DFT results

## K<sub>2</sub>Li<sub>2</sub>HfSe<sub>4</sub> (space group C2/m)
r2SCAN meta-GGA results
electron density of states mass: 1.7 m_e
effective density of conduction states at 300 K: 5.8e+19 per cm³
distance to the next conduction band: 1.38 eV
hole mass: 0.74 m_e
hole density of states mass: 1.9 m_e
effective density of valence states at 300 K: 6.5e+19 per cm³